Calculated properties

formula, symmetry, system, functional, remark, result
beta-gallium(III) oxide, -, "point defect Mn(Ga), charge 0, spin 2, on the Ga site with 6 O at a mean 2.00 Å, about C1 symmetry, nucleus: O with 3 Ga at 1.84 to 2.03 Å and 1 Mn at 2.21 Å, 2.21 Å from the atom with the most spin", DFT-HSE06, "the sign means little, as η is near 1", nuclear quadrupole coupling constant of ¹⁷O 3.05 MHz; η 0.99
α-quartz SiO2, P3221, "C on O's site next to C on Si's site, charge -1, spin 1/2, about C1 symmetry, nucleus: O with 1 C at 1.41 Å and 1 Si at 1.62 Å, 2.45 Å from the atom with the most spin", r2SCAN on HSE06 geometries, this charge is never the stable one, nuclear quadrupole coupling constant of ¹⁷O -9.70 MHz; site spin magnetisation (Voronoi-cell integration) 0.027 electrons
c-indium(III) oxide, -, "nearest-neighbor F(O)–V(In) pair, charge -1, spin 1/2, on the In site with 6 O at a mean 2.19 Å, about C1 symmetry, nucleus: O with 3 In at 2.10 to 2.11 Å, 2.99 Å from the atom with the most spin", r2SCAN on HSE06 geometries, this charge is never the stable one, nuclear quadrupole coupling constant of ¹⁷O 3.51 MHz; site spin magnetisation (Voronoi-cell integration) 0.053 electrons
HfZrO4 (HZO), Pc, "point defect O(i), polar orthorhombic phase, Hf and Zr in alternate (001) planes, charge +1, spin 1/2, about C1 symmetry, nucleus: O with 2 Hf at 2.06 to 2.16 Å and 1 Zr at 2.14 Å, 2.54 Å from the atom with the most spin", r2SCAN on HSE06 geometries, this charge is never the stable one, nuclear quadrupole coupling constant of ¹⁷O 2.20 MHz; site spin magnetisation (Voronoi-cell integration) 0.045 electrons
baddeleyite-type hafnia, -, "point defect P(O), charge 0, spin 1/2, on the O site with 3 Hf at a mean 2.08 Å, about C1 symmetry, nucleus: O with 3 Hf at 2.06 to 2.17 Å, 2.59 Å from the atom with the most spin", DD-PBE0 on HSE06 geometries, "this charge is never the stable one; the sign means little, as η is near 1", nuclear quadrupole coupling constant of ¹⁷O 1.27 MHz
rutile (titania), -, "point defect V(O), charge 0, spin 1, about C1 symmetry, nucleus: O with 3 Ti at 1.87 to 2.00 Å, 4.04 Å from the atom with the most spin", PBEsol on HSE06 geometries, "the sign means little, as η is near 1", nuclear quadrupole coupling constant of ¹⁷O -1.13 MHz
indium gallium zinc oxide, "P2/m, monoclinic", "Tc at the Ga position, Ga and Zn ordered in rows, charge +2, spin 1, about Cs symmetry, nucleus: O with 1 Tc at 1.83 Å, 1 Ga at 2.01 Å and 1 Zn at 2.11 Å, 1.83 Å from the atom with the most spin, mean of 2 alike", r2SCAN on HSE06 geometries, -, nuclear quadrupole coupling constant of ¹⁷O 5.99 MHz; site spin magnetisation (Voronoi-cell integration) 0.105 electrons
Si2N2O, Cmc21, "F on O's site next to a vacancy of N, charge -1, spin 1/2, about C1 symmetry, nucleus: O with 2 Si at 1.63 to 1.64 Å, 4.39 Å from the atom with the most spin", r2SCAN on HSE06 geometries, -, nuclear quadrupole coupling constant of ¹⁷O -5.42 MHz; site spin magnetisation (Voronoi-cell integration) 0.009 electrons
cubic yttria, Ia-3, "nearest-neighbor V(O)–V(O) pair, charge -1, spin 1/2, about C2 symmetry, nucleus: O with 4 Y at 2.22 to 2.30 Å, 4.54 Å from the atom with the most spin, mean of 2 alike", r2SCAN on HSE06 geometries, -, nuclear quadrupole coupling constant of ¹⁷O -1.06 MHz; site spin magnetisation (Voronoi-cell integration) 0.032 electrons
corundum (aluminum oxide), -, "point defect V(Al), charge +2, spin 3/2, about C1 symmetry, nucleus: O with 1 O at 1.48 Å and 2 Al at 2.07 to 2.08 Å, 2.71 Å from the atom with the most spin", r2SCAN on HSE06 geometries, "a lower, rearranged state exists; the state is in doubt", nuclear quadrupole coupling constant of ¹⁷O -19.9 MHz; site spin magnetisation (Voronoi-cell integration) 0.099 electrons
rutile SnO2, P42/mnm, "Si on Sn's site, charge +1, spin 1/2, about C2v symmetry, nucleus: O with 1 Si at 2.13 Å and 2 Sn at 2.24 Å, with the most spin", r2SCAN on HSE06 geometries, -, nuclear quadrupole coupling constant of ¹⁷O -8.82 MHz; site spin magnetisation (Voronoi-cell integration) 0.719 electrons
A-type lanthana, -, "point defect V(O), charge +1, spin 1/2, on the O site with 6 La at a mean 2.73 Å, about D3d symmetry, nucleus: O with 4 La at 2.30 to 2.45 Å, 2.3 Å from the atom with the most spin, mean of 6 alike", r2SCAN on HSE06 geometries, -, nuclear quadrupole coupling constant of ¹⁷O -0.45 MHz; site spin magnetisation (Voronoi-cell integration) 0.005 electrons
hafnon (hafnium orthosilicate), -, "nearest-neighbor V(O)–V(O) pair, charge -3, spin 1/2, about C1 symmetry, nucleus: O with 1 Si at 1.62 Å and 2 Hf at 2.17 to 2.36 Å, 3.7 Å from the atom with the most spin", r2SCAN on HSE06 geometries, "the sign means little, as η is near 1", nuclear quadrupole coupling constant of ¹⁷O 2.55 MHz
monoclinic ZrO2, P21/c, "interstitial Zr, charge +3, spin 1/2, about C1 symmetry, nucleus: O with 4 Zr at 2.07 to 2.30 Å, 4.02 Å from the atom with the most spin", r2SCAN on HSE06 geometries, -, nuclear quadrupole coupling constant of ¹⁷O 0.78 MHz; site spin magnetisation (Voronoi-cell integration) 0.017 electrons
wurtzite zinc(II) oxide, P6_3mc, "point defect Au(Zn), charge 0, spin 1/2, about Cs symmetry, nucleus: O with 4 Zn at 1.98 Å, 3.23 Å from the atom with the most spin", r2SCAN on HSE06 geometries, -, nuclear quadrupole coupling constant of ¹⁷O -0.49 MHz; site spin magnetisation (Voronoi-cell integration) 0.009 electrons
4H-SiC, P63mc, "interstitial O next to interstitial O, 4H polytype, charge -1, spin 1/2, about C1 symmetry, nucleus: O with 1 C at 1.42 Å and 2 Si at 1.63 to 2.10 Å, part of the defect, 3.0 Å from the atom with the most spin", r2SCAN on HSE06 geometries, this charge is never the stable one, nuclear quadrupole coupling constant of ¹⁷O -7.75 MHz; site spin magnetisation (Voronoi-cell integration) 0.000 electrons